Calculated properties

Formula, Space group, Case, Theory, Remark, Result
titanium orthosilicate (TiSiO₄), Pmc2₁, -, DFT (LDA), doubtful, average electron effective mass 2.28 mₑ
indium gallium aluminum nitride InGaAl₄N₆, Pm, -, DFT (LDA), -, average electron effective mass 0.24 mₑ
corundum-type Ti2O3, R-3c, "neutral Ti interstitial, 40-atom cell", DFT-PBE, -, maximum displacement of a host atom from its unrelaxed position 0.309 Å
C15 Al₂Ca, -, "La_Ca center, 25% La", revPBE, -, average DOS within approximately ±0.4 eV of the Fermi level 0.531 states/eV per atom